Computed values

- Mg5ZnO6 (space group C2/m), (100) surface, 12.8 Å film: PBE mean NN distance 2.118 angstrom, film thickness (nucleus to nucleus) 10.78 angstrom, minimum nearest-neighbour distance 2.099 angstrom